formula, symmetry, case, theory, remark, result
ordered In0.5Ga0.25Al0.25Sb0.25As0.5P0.25, "Cm, No. 8", -, WC, doubtful: it includes the strain energy of another functional's geometry, formation energy -0.2 eV atom⁻¹
FeNiAl2, "P4/mmm, No. 123", constrained to the FePdAl2 lattice, r²SCAN, without LO-TO splitting, highest-frequency Γ mode without LO–TO splitting 337 cm^-1